Calculated properties

- ZrSn$_{2}$ intermetallic (Fddd, No. 70): MACE-MPA-0 (machine-learned potential) heat of formation -0.4 eV/atom
- NiAu$_{3}$ intermetallic (I4/mmm, No. 139): DFT-r2SCAN heat of formation 0.1 eV/atom
- ordered In$_{0.5}$Ga$_{0.5}$As (P3m1, No. 156): DFT (LDA) heat of formation -0.2 eV/atom
- francium cadmium iodide FrCdI$_{3}$ (Pm-3m, No. 221): PET-MAD-S 1.6 (machine-learned potential) heat of formation -1.3 eV/atom